formula; symmetry; system; theory; full width at half height of the defect luminescence band at 300 K [eV]; defect Huang-Rhys factor S
LuInS3; Cmc21, #36; P(S); r²SCAN+rVV10; 0.40; 20.3